* MnCl2(10-14), reaction Mn* + CO(g) → Mn(CO)* at a top Mn atom (originally bonded to 5 Cl), 1.58 nm² cell: r2SCAN+rVV10 (remark: not checked against measurements) reaction energy of the ligand's uptake -0.42 eV
* hydroxylated α-Al₂O₃(0001) surface with 15.3 bridging OH groups per nm², band of the O-H stretch of hydrogen-bonded OH bonded to two Al (one mode per cell) at the reacting site after the step O-H* + SiCl4 → O-SiCl3* + HCl, 1.4 nm² surface cell: r2SCAN+rVV10 (remark: such values missed their lab check in r2SCAN+rVV10; the product may have lower forms) harmonic wavenumber 3771 cm-1, harmonic wavenumber with D in place of H 2746 cm-1
* amorphous oxide with a metal composition of In:Ga:Zn = 1:3:2, Ga atom (bonded to 4 O; 2.86 Å from the defect) at interstitial H (charge -1; as H on metal; nearest metals In at 1.7 Å, Zn at 1.9 Å, Ga at 2.3 Å, Ga at 2.9 Å and In at 3.3 Å): HSE06 on r2SCAN geometries (remark: such values missed their lab check; a learned potential made the glass; usually not the lowest form at this charge) quadrupole coupling C_Q of ⁷¹Ga 14.0 MHz
* single Na atom on free-standing monolayer 1H-MoS₂ doped with O at both S sites of one column, in its adsorbed configuration: r2SCAN+rVV10 (remark: the spin state depends on the k-mesh) Hirshfeld moment of Na 0.00 μB, net spin moment 1 μB
* amorphous Ga2O3, O atom (of a hydroxyl; neighbours Ga at 1.96 Å (which has 4 O), Ga at 2.15 Å (6 O), Ga at 2.25 Å (5 O); H at 0.979 Å; 0.98 Å from the defect) at interstitial H (charge +1; as a hydroxyl; nearest metals Ga at 2.5 Å, Ga at 2.7 Å, Ga at 2.8 Å, Ga at 2.8 Å and Ga at 2.8 Å), 1 eV broadening, energy scale calibrated to ZnO's measured peak: r2SCAN with a full core hole (remark: such values missed their lab check; a learned potential made the glass) onset of the O K-edge absorption (where the cross-section reaches 0.25 Mb) 534.59 eV, centroid of the O K-edge absorption (over 528 to 548 eV) 539.53 eV, peak energy of the O K-edge absorption (1st of 3 peaks) 536.4 eV, peak energy of the O K-edge absorption (2nd of 3 peaks) 539.7 eV, peak energy of the O K-edge absorption (3rd of 3 peaks) 545.7 eV
* amorphous InGaZnO4 (cooled at 3 K/ps), O atom (bonded to 3 In and 1 Zn at 1.97 to 2.45 Å), defect-free, quenched sample 8: HSE06 on r2SCAN geometries (remark: such values missed their lab check; a learned potential made the glass; the sign means little, as η is near 1) quadrupole coupling C_Q of ¹⁷O 2.00 MHz
* interstitial Co in amorphous InGaZnO₄, charge state +2, averaged over cells: PBEsol on r2SCAN geometries (remark: not checked against measurements; a learned potential made the glass; an electronic state is unsure) barrier to migrate 10 Å from its lowest site 2.14 eV
* single Mo adatom on the Ru(0001) surface alloy with 25 at.% Sn in the outermost layer: transition-state theory on RPBE with PBEsol's prefactor (remark: not checked against measurements; the added element's arrangement is assumed; the prefactor is assumed, and may be tenfold off) rate per path of exchange with a surface atom (25 °C) 3e-17 s⁻¹, rate per path of exchange with a surface atom (100 °C) 2.1e-11 s⁻¹, rate per path of exchange with a surface atom (250 °C) 9.1e-05 s⁻¹, rate per path of exchange with a surface atom (400 °C) 0.44 s⁻¹
* scandium trialuminide, open [11-2] step on the (111) surface, L12 structure, unreconstructed, one layer high, from the vicinal (132) surface with terraces 5.8 Å wide, lowest-energy edge termination in PBEsol at midway chemical potentials, whose least coordinated atom is Sc with 6 neighbours, with 0.33 more Sc atoms per period than the crystal and its terraces would have: r2SCAN+rVV10 on rescaled PBEsol geometries (remark: this method missed its lab check) step formation energy per period (chemical potentials midway between the pure elements' limits) 1316 meV, step formation energy per length (chemical potentials midway between the pure elements' limits) 131.7 meV/Å, step formation energy per period (Al-rich, at pure Al's chemical potential) 1642 meV, step formation energy per period (Sc-rich, at pure Sc's chemical potential) 991 meV
* diamond cubic silicon, Crᵢ–Al_Si center, charge 0, spin 5/2, about C3v symmetry, nucleus: Cr with 9 Si at 2.50 to 2.77 Å and 1 Al at 2.51 Å, part of the defect and with the most spin: HSE06 (remark: transition-metal guests' couplings missed their lab check; the orbital term is left out, and may be large) principal ⁵³Cr hyperfine value (smallest in size) 17.5 MHz, principal ⁵³Cr hyperfine value (middle in size) 17.6 MHz, principal ⁵³Cr hyperfine value (largest in size) 17.6 MHz, core-polarization part of the isotropic ⁵³Cr hyperfine coupling 42.6 MHz
* gaseous PdCpF⁺, doublet, cation of: (cyclopentadienyl)fluoropalladium: ωB97X-D3(BJ) Hirshfeld charge on the Pd atom 0.91 e, Hirshfeld charge on the cyclopentadienyl ligand 0.46 e, Hirshfeld charge on the F atom -0.36 e, Hirshfeld spin population on the Pd atom 0.47, Hirshfeld spin population on the cyclopentadienyl ligand 0.45, Hirshfeld spin population on the F atom 0.07
* Al(CH₃)₂Cl(ads) → Al(CH₃)Cl(ads) + CH₃(ads) on Cu(111): rev-vdW-DF2 (remark: this method puts whole depositions too far uphill) reaction energy (each species adsorbed separately) 0.29 eV
* monoclinic HfO2 (space group P21/c), Li on Hf's site, charge -3: r2SCAN (remark: rough, as an atom is too loosely held to be harmonic) stretching force constant between Li and O (the nearest O) 1.5 eV/Å², stretching force constant between Li and O (the 2nd nearest O) 0.4 eV/Å², stretching force constant between Li and O (the 3rd nearest O) -0.5 eV/Å², stretching force constant between Li and O (the 4th nearest O) -1.0 eV/Å², stretching force constant between Li and O (the 5th nearest O) -1.1 eV/Å², stretching force constant between Li and O (the 6th nearest O) -1.0 eV/Å²
* amorphous In-Ga-Zn oxide (In:Ga:Zn = 3:2:1), In atom (bonded to 5 O at 2.09 to 2.23 Å), defect-free, quenched sample 1: HSE06 on r2SCAN geometries (remark: such values missed their lab check, which had only other elements; a learned potential made the glass) quadrupole coupling C_Q of ¹¹⁵In 298 MHz
* neutral Sr atom interacting with a neutral Hf atom in vacuum, lowest-energy spin-unrestricted solution found: scalar-relativistic r2SCAN expectation value of S² (1.4 Å apart) 6.01, expectation value of S² (1.5 Å apart) 6.02, expectation value of S² (1.6 Å apart) 6.02, expectation value of S² (1.8 Å apart) 6.03, expectation value of S² (2 Å apart) 6.02, expectation value of S² (2.2 Å apart) 6.03
* amorphous SiO₂ surface with an OH density of 4.1 nm⁻², inhibitor layer of acetylacetone (enol) (bound by Hacac → C5H7O2* + H*, opening a bond of the surface), surface cell area 1.45 nm²: rev-vdW-DF2//r2SCAN+rVV10 (remark: r2SCAN+rVV10 missed its lab check on layers' densities and losses; one more molecule would fit; one patch of a glass that a learned potential made; the slab has a lower form; this layer may not form) saturation coverage (until sites run out or further molecules gain over 0.7 eV less than the first) 1.4 molecules per nm²
* the gas-phase dissociative ionization e⁻ + LaF → La⁺ + F + 2 e⁻: r2SCAN-D4//ωB97X-D3(BJ) (remark: not checked against measurements; an atom's spin-orbit lowering may be too small) thermochemical threshold energy at 0 K 12.15 eV
* gas-phase dissociative ionization e⁻ + CH2NHMe → CH3NHCH + H⁺ + 2 e⁻, parent molecule: methylaminomethyl radical: PBE0-D3(BJ)//ωB97X-D3(BJ) (remark: not checked against measurements) thermochemical threshold energy at 0 K 16.77 eV
* TiSi (space group Pnma), (111) surface, outer planes as cut: Ti/Si/Si/Ti at depths of 0.0/0.6/1.0/1.6 Å, axes: 6.5 × 3.6 × 5.0 Å: RPBE//rev-vdW-DF2 (remark: not checked against measurements) work function 3.37 eV
* rutile TiO2 with 4 interstitial H and 1 Ti vacancy in 8 formula units, relaxed to zero stress, lowest-energy configuration sampled, SG P1: HSE06 on r2SCAN+rVV10 geometries (remark: not checked against measurements) calculated band gap 3.89 eV
* Si₂N dangling-bond center near the Si(001)–Si₂N₂O interface after H addition, in the amorphous Si₂N₂O, 3.2 Å away from interface 2: HISS (remark: one site in one model; a lower structure may be missing; not checked against measurements) passivation reaction energy (negative if exothermic) exchanging atoms with H2 molecules (Fermi level at mid-gap of Si) -2.41 eV
* CO adsorbate layer on Si-terminated IrSi(011), indexed with b < a < c, supercell area of 1.57 nm²: optB88-vdW//rev-vdW-DF2 (remark: not checked against measurements; lies above a mixture of thinner and denser layers in rev-vdW-DF2) mean adsorption energy per adsorbate (negative if bound) (6.4 per nm²) -1.25 eV, mean adsorption energy per adsorbate (negative if bound) (7.6 per nm²) -1.15 eV
* wurtzite aluminum nitride (space group #186), O_N–Ge_Al center, most favourable atomic arrangement for each defect charge: DD-r2SCAN (remark: not checked against measurements) relaxation volume (charge -2, Fermi level at the valence band top) 13.2 Å³, relaxation volume (charge -2, Fermi level at the conduction band bottom) -0.8 Å³, slope of the formation energy with tensile biaxial strain in the (001) plane (charge -2, Fermi level at the valence band top) -388 meV/%, slope of the formation energy with tensile strain under uniaxial stress along [100] (charge -2, Fermi level at the valence band top, minimum over orientations) -161 meV/%, slope of the formation energy with tensile strain under uniaxial stress along [100] (charge -2, Fermi level at the valence band top, maximum over orientations) -92 meV/%
* ZrO₂ in the polar orthorhombic Pca2_1 structure with Al replacing 6.25% and Ce replacing 3.12% of the cations, charge-balanced by vacancies on 1.56% of the O sites, zero external stress, one special quasi-random Zr₂₉Al₂CeO₆₃ cell, domain-wall-free switching with interchange of the spacer and polar layers: r2SCAN+rVV10 mean travel of the anions relative to the cations 0.487 Å, effective charge of an anion over its travel -1.97 e
* Al on Zn's site with added H near the interface of amorphous Al2O3 on amorphous InGaZn4O7, 2.3 Å into the amorphous InGaZn4O7 from interface 1: HISS (remark: one site in one model; not checked against measurements) binding energy (positive if bound) relative to a free H atom (Fermi level at the VBM of amorphous InGaZn4O7) 5.46 eV, binding energy (positive if bound) relative to a free H atom (Fermi level at mid-gap of amorphous InGaZn4O7) 3.76 eV, binding energy (positive if bound) relative to a free H atom (Fermi level at the CBM of amorphous InGaZn4O7) 2.06 eV
* gas-phase ion-pair formation e⁻ + MgMeCl → MgCl⁺ + CH3⁻ + e⁻: B2GP-PLYP-D3(BJ)//ωB97X-D3(BJ) (remark: not checked against measurements) thermochemical threshold energy at 0 K 10.44 eV
* Y-doped monoclinic ZrO₂ (P21/c) with Y on 18.8% of cation sites and charge-compensating vacancies on 4.69% of O sites, stress-free, Zr₂₆Y₆O₆₁ SQS supercell, one configuration: r2SCAN+rVV10 monoclinic angle 98.5 degrees, volume per cation site 35.98 Å³
* N in place of one Co atom 0.9 Å below the Co/Si-terminated CoSi(100) surface, N relaxes off the site: rev-vdW-DF2 (remark: metastable, as the impurity lies over 1 eV lower away from the site) height of N above the clean surface's top atoms -0.68 Å, displacement of N from the lattice site 1.08 Å, distance from N to the nearest Si 1.79 Å, distance from N to the nearest Co 2.18 Å, Bader charge of N -1.94 e, largest displacement of a host atom 0.47 Å
* (0001) surface of β-Si₃N₄ with 6.0 NH₂ nm⁻² and 6.0 NH nm⁻², etch step (*N)SiF3 + NH3(g) → *NH + SiF3(NH2)(g) (NH3 breaking the last Si-N back bond; once the site has reacted with 2 HF), 1.50 nm² supercell: HSE06-D3(BJ)//r2SCAN+rVV10 (remark: r2SCAN+rVV10 missed its lab check on barriers; a higher saddle may lie on the way; the by-product is still bonded; the saddle covers only a later part of the step; the saddle covers only part of the step) reverse barrier (from the adsorbed products) 0.69 eV
* clean Ge(001)-2×1, strained by −3.0% in its plane, neutral C atom on Ge's site, 1.20 nm² cell: HSE06-D3(BJ)//r2SCAN+rVV10 (remark: r2SCAN+rVV10 missed its lab check) segregation energy from the ninth atomic layer to the top atomic layer (negative if favourable) -0.17 eV, segregation energy from the ninth atomic layer to the third atomic layer (between the dimer rows) (negative if favourable) 0.24 eV, segregation energy from the ninth atomic layer to the third atomic layer (under a dimer row) (negative if favourable) -0.58 eV, segregation energy from the ninth atomic layer to the fourth atomic layer (between the dimer rows) (negative if favourable) 0.29 eV, segregation energy from the ninth atomic layer to the fourth atomic layer (under a dimer row) (negative if favourable) -0.52 eV, segregation energy from the ninth atomic layer to the sixth atomic layer (negative if favourable) -0.06 eV
* gas-phase DI channel e⁻ + RuClBr → 2e⁻ + RuCl⁺ + Br: CCSD(T)//ωB97X-D3(BJ) (remark: not checked against measurements) thermochemical threshold energy at 0 K 11.61 eV
* Si3≡Si• dangling bond near the HfO₂/Si(001) interface, 0.7 Å into the Si from interface 2, the lower (001) face of Si against HfO2, total charge +1, reaction: Si-H → bare Si + H in a nearby bond: r2SCAN (remark: one path at one site in one model; the atom ends bonded to another, not bare; the products have a lower arrangement; a carrier stays in the bands, so the reacting atoms have another charge; only H's modes are counted; the same calculation in HSE06 missed its lab check) zero-point correction to the forward barrier (with hydrogen) -0.041 eV, zero-point correction to the forward barrier (with deuterium) -0.029 eV, zero-point correction to the reverse barrier (with hydrogen) -0.064 eV, zero-point correction to the reverse barrier (with deuterium) -0.045 eV, zero-point correction to the reaction energy (with hydrogen) 0.023 eV, zero-point correction to the reaction energy (with deuterium) 0.017 eV